First-principles data

crystal, symmetry, functional, result
tetragonal La₂Pd₄GeP₃, P4mm, DFT-r2SCAN, C11 194 GPa; C12 77.0 GPa; C13 101 GPa; C33 196 GPa; C44 69.7 GPa; C66 42.5 GPa
monoclinic Y₈PdGa₂, C2/m, DFT-r2SCAN, C11 77.1 GPa; C12 38.0 GPa; C13 40.5 GPa; C22 85.5 GPa; C23 48.8 GPa; C33 76.2 GPa